The etch step *Cu + *I → CuI(g) (the Cu is an adatom, and takes I from the terrace) on Cu(100) with a terrace I coverage of 1.0 nm⁻² (cell area 1.01 nm²) was studied in r2SCAN+rVV10, where its Bader charge of the reacting I atom at the transition state equals -0.36 e. Within PBEsol ΔSCF on r2SCAN+rVV10 geometries, a Ga atom (in a molecule with no bond to the surface; bonded to 3 C) of intact adsorbed GaEt3 on amorphous SiO₂ with 4.1 OH groups/nm² (at a coverage of 0.69/nm²) (remark: not checked against measurements; one small patch, and a learned potential made the glass; the surface is metastable, as it has a lower form) is found to have a core-level Ga 2p3/2 binding-energy shift (relative to Ga bonded to 3 C in gaseous GaEt3) of -1.48 eV.